Computed values

* P63mc AlN(11-20) on R-3m RbTbS2(10-14), fit 2: r2SCAN+rVV10 with HSE06 band edges (remark: 4f levels left out) band offset VBM(AlN) − VBM(RbTbS2) -0.693 eV, band offset CBM(AlN) − CBM(RbTbS2) 1.83 eV